compound & case & method & remark & energy change per molecule on reaction of the gas with the uncoated surface (negative if energy is released) [eV] & ΔE$_{rxn}$ per unit area (vs uncoated surface + gas, negative if exothermic) [eV/nm²] \\
\hline
bare AlN(10$\bar{1}$0) surface & ordered monolayer of the carboxylic acid C3H6O2 (R-COOH → RCOO* + H*, R = ethyl, H* on a surface anion), grafting density 3.24 molecules/nm², 1 per simulation cell & rev-vdW-DF2 & not checked against measurements & -4.65 & -15.1 \\